First-principles data

compound & theory & shortest bond from adsorbate Mo to surface Si [Å] & shortest bond from adsorbate Mo to surface Mo [Å] & shortest bond from adsorbate N to surface Si [Å] & Mo-N bond length within the adsorbate [Å] & longest C-N bond length within the adsorbate [Å] \\
\hline
Mo(N(CH3)2) adsorbed on Si-terminated tetragonal MoSi2(112) & rev-vdW-DF2 & 2.48 & 3.17 & 1.85 & 2.28 & 1.48 \\